crystal  theory  shortest Ir_ads–Ir_surf distance [Å]  nearest surface Ir distance from adsorbate F [Å]  length of the longest Ir-F bond within the adsorbed species [Å]
IrF5 adsorbed on the Ir (100) facet  rev-vdW-DF2  2.85  2.15  2.01